First-principles data

C10H10Br4I2N2O2U [No. 2]; r2SCAN+rVV10; mean Bader basin volume (N): 13.8 Å³; mean Bader basin volume (H): 5.3 Å³; mean Bader basin volume (U): 17.0 Å³; mean Bader basin volume (C): 10.3 Å³; mean Bader basin volume (O): 17.2 Å³; mean Bader basin volume (I): 44.5 Å³
Mg3Pt2Zr2 [No. 166]; r2SCAN; interband ε2 (3 eV): 11; interband ε2 (5 eV): 10
CaV2O5 [Pmmn]; r2SCAN+U; mean Bader charge (Ca): 1.64 e; mean Bader charge (V): 2.13 e; mean Bader charge (O): -1.18 e
AlCa8In2 [No. 71]; r2SCAN; mean Bader basin volume (Ca): 18.9 Å³; mean Bader basin volume (In): 68.8 Å³; mean Bader basin volume (Al): 69.5 Å³
Co3(C4O4)2(OH)2 [No. 12]; r2SCAN; electrons per atom (filled shells, Co 3d): 7.2; band centre from the valence band top (filled shells, Co 3d): -2.31 eV; electrons per atom (filled shells, H 1s): 0.3; band centre from the valence band top (filled shells, H 1s): -8.21 eV; electrons per atom (filled shells, C 2p): 2.2; band centre from the valence band top (filled shells, C 2p): -7.01 eV
BaGaSrZn [No. 160]; r2SCAN+rVV10; absorption of a small sphere in water (400 to 700 nm): 39 μm²/μm³; absorption of a small sphere in water (700 to 1350 nm): 6.7 μm²/μm³
La6PtSe5 [No. 12]; r2SCAN+rVV10; resistivity times mean free path along worst axis: 58.9 ×10⁻¹⁶ Ω m²
olivine-type LiO4ScSi; r2SCAN; quadrupole coupling size (Sc): 18.7 MHz; highest NQR line (Sc): 3.91 MHz; field gradient Vzz (Si): -2.56 ×10²¹ V/m²; field gradient's asymmetry (Si): 0.86